AcPm2Rb3Se6 in C2/m was studied in r2SCAN+rVV10, where its nearest-neighbour Pm–Se distance equals 2.97 angstrom, its nearest-neighbour Ac–Se distance equals 3.10 angstrom and its nearest-neighbour Rb–Se distance equals 3.38 angstrom.

Within r2SCAN, CsTlH2F4 in I422 is found to have a nearest-neighbour H–F distance of 1.14 angstrom, a nearest-neighbour Cs–F distance of 2.99 angstrom and a nearest-neighbour Tl–F distance of 2.99 angstrom.